Within HSEsol, ZnErCsSe$_{3}$ (space group Cmcm) (remark: 4f moments left out) is found to have a net spin moment of 0.0 Bohr magnetons per atom.
ZnCaSi (space group P6$_{3}$/mmc) was studied in r²SCAN, where its net spin moment equals 0.0 Bohr magnetons per atom.